{"formula": "WMo11", "sg": "Immm", "xc": "r2SCAN+SOC", "N(E) within ~0.4 eV of EF [states/eV per atom]": 0.581}
{"formula": "CaCu2P2", "sg": "P4/nmm", "xc": "rVV10", "N(E) within ~0.4 eV of EF [states/eV per atom]": 0.311}
{"formula": "Y2Sn3Sb", "sg": "I41/amd", "case": "neutral Y antisite on the Sn site (12-fold site), 24-atom cell", "xc": "OFR2", "N(E) within ~0.4 eV of EF [states/eV per atom]": 0.467}
{"formula": "ScVF6", "sg": "Fm-3m", "case": "neutral Sc monovacancy, 32-atom cell", "xc": "r2SCAN", "remark": "doubtful: the run may have ended in a false, metastable or unconverged electronic or spin state", "N(E) within ~0.4 eV of EF [states/eV per atom]": 0.192, "spin polarization ratio near the Fermi energy [%]": 99.97}
{"formula": "Y2MnNi4P3", "sg": "P-4m2", "case": "Re at the Mn position, 1 in 4", "xc": "r2SCAN+rVV10", "N(E) within ~0.4 eV of EF [states/eV per atom]": 0.538, "spin polarization ratio near the Fermi energy [%]": 7.65, "net spin magnetisation per cell [μB]": 12.16, "maximum site-projected spin moment [μB]": 3.671}
{"formula": "Ti3Pd5", "sg": "P4/mmm", "case": "Nb at the Ti position (next to 9 Pd and 5 Ti), 1 in 12", "xc": "r2SCAN-L", "N(E) within ~0.4 eV of EF [states/eV per atom]": 0.794}
{"formula": "Hf2Zr5C3N4", "sg": "Cm", "case": "neutral N monovacancy (site 4 of 4), 42-atom cell", "xc": "r2SCAN", "N(E) within ~0.4 eV of EF [states/eV per atom]": 0.217}
{"formula": "BiRu3O6", "sg": "R3", "xc": "r2SCAN", "N(E) within ~0.4 eV of EF [states/eV per atom]": 0.636}
{"formula": "CaLa2InO", "sg": "P4/mmm", "case": "neutral In antisite on the La site, 30-atom cell", "xc": "LDA", "N(E) within ~0.4 eV of EF [states/eV per atom]": 0.567}
{"formula": "K2ScRuO6", "sg": "Fm-3m", "case": "Ba at the K position, 1 in 8", "xc": "PBEsol", "N(E) within ~0.4 eV of EF [states/eV per atom]": 0.437}
{"formula": "ZrWTa2C4", "sg": "P-1", "xc": "PBEsol", "remark": "doubtful: it relaxed to a cell whose proportions differ from the given one's by over 8%", "N(E) within ~0.4 eV of EF [states/eV per atom]": 0.354}
{"formula": "SrSn3", "sg": "R-3m", "case": "Ba at the Sr position (site 1 of 2), 1 in 8", "xc": "PBEsol", "N(E) within ~0.4 eV of EF [states/eV per atom]": 0.461}
{"formula": "Cu3Ge", "sg": "P63/mmc", "case": "Ni at the Cu position, 1 in 18", "xc": "LDA", "N(E) within ~0.4 eV of EF [states/eV per atom]": 0.313}
{"formula": "delafossite PtCoO2", "case": "Au at the Pt position, 1 in 7", "xc": "HSE06", "remark": "doubtful: the average over energy may be far from the value at the Fermi level itself, and can even change the other way", "N(E) within ~0.4 eV of EF [states/eV per atom]": 0.077}
{"formula": "CaCuSb", "sg": "P63/mmc", "case": "neutral Cu monovacancy, 24-atom cell", "xc": "optB88-vdW", "N(E) within ~0.4 eV of EF [states/eV per atom]": 0.203}
{"formula": "Hf5Te4", "sg": "I4/m", "case": "In substituting for Hf (13-fold site), 1 in 15", "xc": "vdW-DF-cx", "N(E) within ~0.4 eV of EF [states/eV per atom]": 0.554}
{"formula": "Ga2AlNAs2", "sg": "P3m1", "case": "C substituting for N (next to 1 Al), 25% C", "xc": "r2SCAN", "N(E) within ~0.4 eV of EF [states/eV per atom]": 0.158}
{"formula": "SnMoTe4", "sg": "P-6m2", "case": "neutral Sn-on-Te antisite (next to 3 Sn), 24-atom cell", "xc": "r2SCAN+rVV10", "remark": "doubtful", "N(E) within ~0.4 eV of EF [states/eV per atom]": 0.297}
{"formula": "Ti2InN MAX phase", "case": "Nb at the In position, 1 in 8", "xc": "optB86b-vdW", "N(E) within ~0.4 eV of EF [states/eV per atom]": 0.599}
{"formula": "Pd5Al6", "sg": "C2/m", "case": "Si at the Al position (12-fold site), 1 in 30", "xc": "GAM", "N(E) within ~0.4 eV of EF [states/eV per atom]": 0.322}
{"formula": "rock-salt ScS", "sg": "Fm-3m", "xc": "TPSS", "N(E) within ~0.4 eV of EF [states/eV per atom]": 0.544}
{"formula": "Ag3Al", "sg": "P4/mmm", "xc": "PBEsol", "N(E) within ~0.4 eV of EF [states/eV per atom]": 0.263}
{"formula": "CoNi4", "sg": "I4/m", "xc": "HSE06", "N(E) within ~0.4 eV of EF [states/eV per atom]": 0.347, "spin polarization ratio near the Fermi energy [%]": -43.44, "maximum site-projected spin moment [μB]": 2.204}
{"formula": "RbCoCl3", "sg": "P63/mmc", "case": "Bi at the Co position, 1 in 6", "xc": "r2SCAN", "N(E) within ~0.4 eV of EF [states/eV per atom]": 0.338, "spin polarization ratio near the Fermi energy [%]": -99.33, "net spin magnetisation per cell [μB]": 14, "maximum site-projected spin moment [μB]": 2.529}